Simulation summary

formula  space group  case  theory  remark  result
GeTaTi2  #225  -  LDA (VWN)  -  calculated band-gap energy 0.0 eV
Mg2Pb2PAs3  C2  -  HSE06  -  calculated band-gap energy 0.6 eV
BaSr3Mg2SbAs3  Cm  -  HSE06  -  hole conductivity effective mass (directional harmonic mean) 0.416 m0; Voigt–Reuss–Hill shear modulus 23.89 GPa; isotropic Young's modulus in the Voigt–Reuss–Hill (VRH) scheme 59.48 GPa; highest zone-center phonon frequency of the computed cell 266.9 cm⁻¹; mixing enthalpy with respect to Cm BaSr3Mg2Sb4 and Cm BaSr3Mg2As4 6.908 meV per atom; Poisson's ratio (Voigt–Reuss–Hill average) 0.245
Bi2In4Sr  #12  -  HSE06  without LO-TO splitting  highest phonon wavenumber at q = 0 (without LO–TO splitting) 131 cm⁻¹
Ba2N2H  C2/c  +1% biaxial strain in the (001) plane  r2SCAN  without LO-TO splitting  highest phonon wavenumber at q = 0 (without LO–TO splitting) 1306 cm⁻¹
AgCoIrNi  #25  -1% [010] uniaxial strain  PBEsol  -  wavenumber of the lowest-lying optical phonon at the Brillouin zone centre (negative if imaginary) 99.64 cm⁻¹
CoFe2Ga2Rh3  #69  -  HISS  -  cell volume per atom 13 Å3/atom
Ag2S4SiSr  #23  -  r2SCAN  -  electron band mass 0.29 m0
CaAl3  Fm-3m  on the lattice of CaMg3  HSE06  doubtful  D(E) averaged from about 0.2 eV below to about 0.2 eV above E_F 0.656 states/eV per atom; mean carrier speed at the Fermi energy 8.259 10⁵ m/s
ordered Mo0.25W0.75N2  #187  -  r2SCAN  -  formation energy from the elements -0.4 eV atom⁻¹
I3In2Na  #71  biaxial ε_∥ = -1.5%, (010) plane  r2SCAN  -  static k value 19
PtSe2Te2Zr  #12  -  r²SCAN+rVV10  -  D(E) averaged from about 0.4 eV below to about 0.4 eV above E_F 0.212 states/eV per atom; highest zone-center phonon frequency of the computed cell 235.7 cm⁻¹
titanium orthosilicate  #26  -  GW (G0W0 from r²SCAN)  -  calculated band-gap energy 4.8 eV
RaSe2  #15  -  PBEsol  -  formation energy from the elements -1.3 eV atom⁻¹
Ag2GeSSe2  Imm2  -  TASK  -  calculated band-gap energy 0.0 eV
LuPd  Cmcm  on the lattice of YPd  PET-MAD-S 1.6 (machine-learned potential)  without LO-TO splitting  highest phonon wavenumber at q = 0 (without LO–TO splitting) 129 cm⁻¹